First-principles data

PBE gives 3C-silicon carbide an energy relative to the P63mc phase of 0.51 meV atom⁻¹.